DFT results

| formula | space group | case | theory | energy relative to the unstrained cell [meV/atom] | mean in-plane stress, positive in tension [GPa] |
|---|---|---|---|---|---|
| Ta4N5 | I4/m | (100) in-plane biaxial strain of -3%, no out-of-plane cell relaxation | PET-OMAD-S (machine-learned potential) | 52.44 | -27.57 |
| Na2FeC5N6H4O3 | Pnnm | biaxially strained by -2% in the (001) plane | PET-MAD-S 1.6 (machine-learned potential) | 1.219 | -0.749 |
| Al2In4P3Sb2As | R3 | biaxially strained by -1.5% in the (10-10) plane | vdW-DF2 | 3.618 | -1.313 |
| CdCu2SiS4 | Pmn2_1 | biaxially strained by +1.5% in the (010) plane | r²SCAN | 3.481 | 2.007 |